With PBE, we obtain for NaCl-type SnP an electronic density of states near the Fermi level (within about 0.4 eV) of 0.354 states/eV per atom, a Hill shear modulus of 38.11 GPa, a VRH Young's modulus of 97.68 GPa, an elastic tensor component C<sub>11</sub> of 156.1 GPa, an elastic tensor component C<sub>12</sub> of 33.75 GPa and an elastic tensor component C<sub>44</sub> of 27.48 GPa.